Relaxed structures from a DFT study of In in place of Zn at the 180° domain wall on (21-30) in wurtzite ZnO

They can include metastable forms and reference structures, such as a clean host or a free molecule. Learned potentials proposed many of the starting structures, and made any amorphous part.

The defect with the wall at one place (InO108Zn107, charge +1), relaxed in r2SCAN+rVV10:
216
Lattice="10.3901 0 0 0 8.5351 0 -0.0003 3.0373 28.6637" pbc="T T T"
O 2.873 0.245 0.392
O 8.066 0.244 0.391
Zn 4.9 0.254 0.399
Zn 10.094 0.253 0.397
O 0.275 2.062 0.751
Zn 2.302 2.051 0.757
O 5.47 2.063 0.753
Zn 7.497 2.051 0.757
O 2.873 5.739 1.463
Zn 4.898 5.74 1.473
O 8.066 5.738 1.464
Zn 10.091 5.74 1.47
O 0.297 7.562 1.793
Zn 2.269 7.559 1.78
O 5.492 7.563 1.796
Zn 7.464 7.559 1.781
O 2.893 2.687 2.503
Zn 4.863 2.686 2.492
O 8.087 2.687 2.505
Zn 10.057 2.685 2.488
Zn 2.268 4.513 2.841
Zn 7.462 4.513 2.844
O 0.296 4.508 2.853
O 5.491 4.509 2.859
Zn 4.859 8.176 3.55
Zn 10.053 8.174 3.546
O 2.89 8.174 3.552
O 8.084 8.174 3.555
O 0.293 1.464 3.903
Zn 2.263 1.463 3.898
O 5.488 1.466 3.909
Zn 7.457 1.463 3.902
O 2.89 5.124 4.611
Zn 4.859 5.123 4.607
O 8.084 5.123 4.616
Zn 10.053 5.123 4.599
Zn 2.264 6.952 4.944
Zn 7.458 6.952 4.949
O 0.292 6.949 4.955
O 5.487 6.952 4.961
Zn 10.053 2.071 5.648
O 2.889 2.074 5.666
Zn 4.859 2.074 5.656
O 8.082 2.075 5.671
O 0.291 3.898 6.006
Zn 2.262 3.902 5.998
O 5.485 3.901 6.02
Zn 7.454 3.902 6.006
O 2.886 7.561 6.718
Zn 4.857 7.562 6.707
O 8.081 7.561 6.725
Zn 10.051 7.558 6.7
O 0.288 0.849 7.065
Zn 2.26 0.853 7.054
O 5.481 0.854 7.077
Zn 7.452 0.853 7.06
Zn 10.045 4.514 7.739
O 2.884 4.514 7.77
Zn 4.854 4.515 7.762
O 8.076 4.514 7.782
O 0.284 6.335 8.122
Zn 2.257 6.34 8.104
O 5.478 6.343 8.131
Zn 7.447 6.343 8.114
O 2.877 1.464 8.832
Zn 4.849 1.465 8.819
O 8.072 1.463 8.84
Zn 10.041 1.46 8.8
Zn 2.252 3.293 9.149
O 0.28 3.289 9.159
O 5.473 3.294 9.188
Zn 7.44 3.291 9.162
O 2.871 6.947 9.883
O 8.07 6.949 9.896
Zn 10.038 6.945 9.856
Zn 4.842 6.955 9.871
O 0.277 8.771 10.222
Zn 2.251 8.774 10.213
O 5.467 8.782 10.247
Zn 7.435 8.774 10.221
O 2.863 3.917 10.926
Zn 4.835 3.92 10.919
Zn 10.02 3.934 10.86
O 8.057 3.899 10.954
O 0.26 5.736 11.309
Zn 2.236 5.741 11.278
O 5.463 5.739 11.3
Zn 7.43 5.734 11.285
Zn 10.018 9.357 11.945
O 2.862 9.376 11.996
Zn 4.835 9.378 11.994
O 8.054 9.396 12.007
O 0.289 2.674 12.271
Zn 2.299 2.674 12.297
Zn 7.366 2.671 12.3
O 5.413 2.693 12.361
O 2.857 6.355 13.045
Zn 4.83 6.358 13.039
Zn 10.02 6.416 13.025
O 8.058 6.329 13.065
O 0.26 8.221 13.422
Zn 2.236 8.18 13.41
O 5.464 8.176 13.418
Zn 7.428 8.164 13.401
O 2.783 3.296 14.112
Zn 4.79 3.3 14.121
O 7.995 3.289 14.11
In 10.067 3.305 14.127
O 5.42 5.125 14.467
O 0.301 5.228 14.488
Zn 2.312 5.172 14.488
Zn 7.376 5.158 14.483
Zn 10.033 8.74 15.218
O 2.877 8.757 15.176
Zn 4.853 8.767 15.191
O 8.067 8.774 15.166
Zn 7.395 2.025 15.513
O 5.388 2.083 15.519
O 0.293 2.025 15.587
Zn 2.373 2.045 15.558
O 2.862 5.741 16.244
O 8.065 5.725 16.208
Zn 4.894 5.765 16.242
Zn 10.085 5.798 16.289
Zn 7.494 7.54 16.585
O 0.281 7.584 16.618
Zn 2.313 7.556 16.61
O 5.471 7.57 16.587
O 2.365 2.673 17.39
Zn 5.488 2.694 17.405
O 7.519 2.662 17.35
Zn 0.359 2.689 17.472
O 4.945 4.511 17.735
Zn 8.091 4.466 17.74
O 10.128 4.492 17.726
Zn 2.924 4.491 17.768
O 7.546 8.162 18.43
Zn 0.33 8.183 18.504
O 2.349 8.171 18.454
Zn 5.522 8.172 18.473
Zn 2.961 9.983 18.81
O 4.927 9.994 18.785
Zn 8.131 9.988 18.771
O 10.105 9.997 18.803
Zn 0.344 5.119 19.496
O 2.314 5.119 19.488
Zn 5.552 5.122 19.497
O 7.521 5.114 19.47
O 4.919 6.943 19.839
Zn 8.139 6.943 19.841
O 10.11 6.938 19.846
Zn 2.95 6.942 19.855
O 2.318 10.607 20.545
O 7.519 10.603 20.527
Zn 0.349 10.608 20.582
Zn 5.551 10.61 20.563
Zn 2.948 3.897 20.909
O 4.917 3.9 20.885
Zn 8.141 3.893 20.899
O 10.11 3.9 20.888
Zn 0.348 7.552 21.62
O 2.317 7.555 21.598
Zn 5.543 7.557 21.614
O 7.512 7.552 21.589
O 4.914 9.384 21.944
Zn 2.943 9.382 21.962
Zn 8.134 9.381 21.951
O 10.106 9.377 21.953
O 2.314 4.509 22.649
O 7.509 4.506 22.641
Zn 0.344 4.507 22.662
Zn 5.539 4.507 22.659
Zn 2.941 6.335 23.015
O 4.912 6.333 23
Zn 8.134 6.334 23.009
O 10.104 6.331 23.005
Zn 0.34 9.991 23.724
O 2.312 9.993 23.709
Zn 5.536 9.992 23.719
O 7.507 9.991 23.701
O 4.91 3.286 24.05
Zn 2.941 3.285 24.058
Zn 8.135 3.285 24.053
O 10.104 3.285 24.05
Zn 0.341 6.944 24.769
O 2.311 6.943 24.762
Zn 5.537 6.945 24.767
O 7.506 6.942 24.758
Zn 2.941 8.768 25.117
O 4.91 8.77 25.112
Zn 8.134 8.768 25.112
O 10.103 8.768 25.115
Zn 0.337 3.895 25.82
O 2.308 3.9 25.808
Zn 5.533 3.895 25.82
O 7.504 3.899 25.804
Zn 2.937 5.722 26.175
O 4.907 5.721 26.163
Zn 8.131 5.722 26.173
O 10.101 5.72 26.164
Zn 0.335 9.385 26.885
O 2.308 9.381 26.871
Zn 5.53 9.386 26.883
O 7.503 9.381 26.869
Zn 2.903 11.204 27.192
O 4.928 11.206 27.201
Zn 8.097 11.204 27.19
O 10.122 11.205 27.2
O 2.33 6.346 27.914
O 7.525 6.344 27.913
Zn 0.303 6.356 27.908
Zn 5.498 6.356 27.909
Zn 2.902 8.155 28.265
O 4.929 8.164 28.274
Zn 8.094 8.155 28.265
O 10.122 8.163 28.272

The defect with the wall at one place (InO108Zn107, charge +1), relaxed in r2SCAN+rVV10:
216
Lattice="10.3901 0 0 0 8.5351 0 -0.0003 3.0373 28.6637" pbc="T T T"
O 2.873 0.244 0.392
O 8.066 0.244 0.393
Zn 4.901 0.254 0.4
Zn 10.094 0.254 0.399
O 0.275 2.063 0.75
Zn 2.303 2.051 0.754
O 5.469 2.064 0.751
Zn 7.497 2.051 0.755
O 2.872 5.738 1.463
Zn 4.897 5.739 1.474
O 8.065 5.737 1.465
Zn 10.09 5.739 1.471
O 0.296 7.561 1.794
Zn 2.268 7.557 1.779
O 5.491 7.562 1.796
Zn 7.463 7.557 1.782
O 2.892 2.685 2.501
Zn 4.862 2.684 2.49
O 8.085 2.685 2.504
Zn 10.056 2.684 2.487
Zn 2.266 4.511 2.84
Zn 7.46 4.511 2.845
O 0.295 4.506 2.853
O 5.489 4.507 2.859
Zn 10.051 8.172 3.547
O 2.888 8.172 3.552
Zn 4.857 8.174 3.55
O 8.082 8.171 3.556
O 0.29 1.462 3.901
Zn 2.26 1.461 3.896
O 5.485 1.464 3.907
Zn 7.455 1.461 3.901
O 2.888 5.121 4.611
Zn 4.857 5.121 4.608
O 8.081 5.12 4.617
Zn 10.05 5.12 4.599
Zn 2.261 6.949 4.944
O 0.289 6.946 4.956
O 5.484 6.949 4.961
Zn 7.455 6.95 4.95
Zn 10.05 2.068 5.646
O 2.886 2.072 5.663
Zn 4.856 2.071 5.655
O 8.079 2.072 5.67
O 0.288 3.894 6.007
Zn 2.259 3.899 5.998
O 5.482 3.898 6.021
Zn 7.451 3.9 6.008
O 2.882 7.558 6.718
Zn 4.854 7.558 6.707
O 8.077 7.558 6.726
Zn 10.048 7.555 6.701
O 0.285 0.846 7.063
Zn 2.256 0.85 7.052
O 5.478 0.851 7.075
Zn 7.448 0.851 7.059
Zn 10.041 4.51 7.739
O 2.88 4.511 7.77
Zn 4.851 4.512 7.763
O 8.072 4.511 7.785
O 0.28 6.331 8.123
Zn 2.253 6.337 8.105
O 5.474 6.339 8.132
Zn 7.444 6.34 8.116
O 2.873 1.463 8.828
Zn 4.845 1.464 8.816
O 8.068 1.463 8.838
Zn 10.037 1.458 8.798
O 0.276 3.287 9.161
Zn 2.249 3.29 9.151
O 5.468 3.292 9.19
Zn 7.436 3.289 9.167
O 2.866 6.944 9.884
O 8.066 6.946 9.898
Zn 10.034 6.94 9.858
Zn 4.838 6.951 9.872
O 0.273 8.768 10.217
Zn 2.246 8.771 10.208
O 5.463 8.779 10.242
Zn 7.431 8.773 10.219
O 2.858 3.916 10.927
Zn 4.831 3.919 10.921
Zn 10.014 3.933 10.86
O 8.052 3.899 10.959
O 0.254 5.734 11.314
Zn 2.232 5.739 11.28
O 5.459 5.737 11.303
Zn 7.426 5.735 11.29
Zn 10.011 9.356 11.938
O 2.858 9.377 11.988
Zn 4.83 9.377 11.986
O 8.049 9.398 12.003
O 0.284 2.671 12.271
Zn 2.296 2.673 12.301
Zn 7.361 2.671 12.31
O 5.406 2.69 12.364
O 2.851 6.355 13.048
Zn 4.826 6.354 13.046
Zn 10.017 6.415 13.033
O 8.053 6.335 13.071
O 0.255 8.226 13.417
Zn 2.232 8.183 13.401
O 5.458 8.176 13.411
Zn 7.422 8.174 13.401
O 2.772 3.29 14.117
Zn 4.779 3.297 14.119
O 7.987 3.289 14.116
In 10.057 3.309 14.121
O 5.409 5.122 14.473
O 0.292 5.229 14.497
Zn 2.302 5.169 14.484
Zn 7.362 5.157 14.474
Zn 10.024 8.734 15.21
O 2.87 8.764 15.164
Zn 4.844 8.767 15.179
O 8.061 8.787 15.163
O 5.423 2.082 15.523
O 0.301 2.032 15.601
Zn 2.311 2.043 15.58
Zn 7.378 2.044 15.575
O 8.073 5.716 16.215
O 2.884 5.731 16.251
Zn 4.858 5.742 16.275
Zn 10.037 5.78 16.324
Zn 7.48 7.546 16.561
O 0.276 7.577 16.603
Zn 2.307 7.558 16.586
O 5.46 7.564 16.57
O 2.866 2.689 17.303
Zn 4.897 2.715 17.305
O 8.074 2.68 17.267
Zn 10.1 2.709 17.369
O 0.276 4.52 17.644
O 5.478 4.518 17.643
Zn 7.502 4.492 17.642
Zn 2.311 4.504 17.658
O 2.355 8.166 18.434
Zn 5.513 8.176 18.449
O 7.542 8.153 18.412
Zn 0.334 8.185 18.483
Zn 2.929 9.968 18.831
O 4.953 9.99 18.79
Zn 8.095 9.96 18.811
O 10.125 9.981 18.825
Zn 0.33 5.13 19.54
O 2.347 5.123 19.5
Zn 5.528 5.128 19.527
O 7.553 5.117 19.485
Zn 2.956 6.942 19.842
O 4.926 6.949 19.83
Zn 8.144 6.941 19.83
O 10.117 6.948 19.839
O 7.519 10.606 20.539
Zn 0.357 10.607 20.577
O 2.326 10.608 20.55
Zn 5.549 10.609 20.555
Zn 2.953 3.901 20.902
O 4.923 3.898 20.89
Zn 8.145 3.898 20.896
O 10.116 3.896 20.897
Zn 0.356 7.561 21.617
O 2.325 7.56 21.589
Zn 5.552 7.564 21.608
O 7.521 7.558 21.581
O 4.921 9.387 21.947
Zn 2.952 9.382 21.969
Zn 8.144 9.382 21.961
O 10.114 9.382 21.959
O 2.321 4.51 22.649
O 7.517 4.508 22.644
Zn 0.353 4.509 22.67
Zn 5.548 4.51 22.664
Zn 2.947 6.338 23.006
O 4.919 6.338 22.993
Zn 8.14 6.338 23.002
O 10.112 6.335 22.998
Zn 0.347 9.994 23.729
O 2.318 9.995 23.712
Zn 5.542 9.995 23.72
O 7.513 9.995 23.706
Zn 2.947 3.289 24.059
O 4.916 3.289 24.052
Zn 8.141 3.288 24.056
O 10.11 3.287 24.055
Zn 0.347 6.947 24.765
O 2.317 6.945 24.756
Zn 5.542 6.948 24.762
O 7.512 6.944 24.752
Zn 2.946 8.768 25.118
O 4.915 8.771 25.112
Zn 8.139 8.768 25.115
O 10.108 8.769 25.117
Zn 0.341 3.897 25.825
O 2.312 3.902 25.809
Zn 5.537 3.898 25.822
O 7.508 3.901 25.807
Zn 2.941 5.725 26.172
O 4.911 5.724 26.16
Zn 8.135 5.725 26.17
O 10.105 5.723 26.162
Zn 0.338 9.386 26.887
O 2.311 9.382 26.872
Zn 5.533 9.386 26.884
O 7.506 9.381 26.87
Zn 2.906 11.205 27.192
O 4.931 11.207 27.202
Zn 8.099 11.205 27.192
O 10.125 11.206 27.203
O 2.333 6.346 27.912
O 7.527 6.345 27.911
Zn 0.305 6.358 27.907
Zn 5.499 6.358 27.907
Zn 2.903 8.155 28.265
O 4.931 8.165 28.274
Zn 8.095 8.155 28.266
O 10.123 8.164 28.274
